First-principles data

1. zinc-blende GaAs (F-43m, cubic), Pt_i, charge +1, spin 1/2, about C1 symmetry, nucleus: As with 4 Ga at 2.46 to 2.54 Å and 1 Pt at 2.62 Å, 4.28 Å from the atom with the most spin: r²SCAN on HSE06 geometries (remark: the isotropic part lacks core polarization; in a test radical the isotropic part was over 25% off the all-electron value) ⁷⁵As isotropic hyperfine coupling constant a_iso 5.24 MHz, ⁷⁵As anisotropic hyperfine constant b (A∥ = a + 2b) 17.7 MHz